Computed values

Formula & Symmetry & System & Method & Remark & Result \\
\hline
V2Mo7 & P-3m1 & neutral N interstitial, 36-atom cell & optB88-vdW & - & density of states within about 0.4 eV of the Fermi level 0.633 states/eV per atom \\
BaSn2F5I & Pmma & neutral F vacancy (site 2 of 3), 36-atom cell & PBEsol & - & net spin moment of the cell 1 μB; largest spin moment on one atom 0.053 μB \\
magnesium indium telluride (MgIn2Te4) & #40 & - & r²SCAN & - & formation energy -0.63 eV per atom \\
LiEuO2 & Pnma & - & HSE06 & doubtful & calculated band gap 3.37 eV \\
Au4Cu2Zn3 & - & (001) film, about 12 Å thick (on the ordered crystal's own axes), with Ag for the outermost Au & PBEsol & - & mean distance to the nearest neighbour 2.611 Å; height between the outermost atoms 9.653 Å; distance from a replaced site to the nearest atom of the rest of the film 2.646 Å \\
RbAgI2 & I-4m2 & - & SevenNet-0 (machine-learned potential) & - & formation energy -1.01 eV per atom \\
cubic perovskite strontium metasilicate & - & Au substituting for Si, 1 out of 8 & PBEsol & - & substitution energy 10.58 eV \\
WReSe2S2 & - & sheet & SCAN & doubtful & work function 4.31 eV \\
HfTiMoNi & - & (110) film, thickness of about 9 Å, with substitution of the outermost Ni by Co & PBEsol & doubtful & magnetic moment 0.03 μB per atom \\
scandium niobate (ScNbO4) & #12 & (110) surface, 7.4 Å thick film & PBEsol & - & surface energy 0.67 J/m² \\
CsRbNa2Zn2S4 & C2 & - & HSE06 & - & formation energy -1.12 eV per atom \\
Cs4Au2Cu2TeSe2S & P1 & - & HSE06 & - & bulk modulus 13 GPa \\